DFT results

PBEsol run on Li4Tl2ICl5 (space group I-42m) finished: transverse wave speed cT in a polycrystalline solid = 1.388 km s⁻¹, Debye temperature from elastic constants = 160.5 K
PBEsol run on Sr2SbBr (space group I4_1/amd) (remark: doubtful) finished: electron band mass = 0.37 m_0